{"formula": "Hf2S", "sg": "P63/mmc", "xc": "r²SCAN+rVV10", "magnetic moment [μB/atom]": 0.00}
{"formula": "LiVSe2", "sg": "P63/mmc, #194", "case": "without spin polarization", "xc": "r²SCAN+rVV10", "formation energy [eV/atom]": -1.07}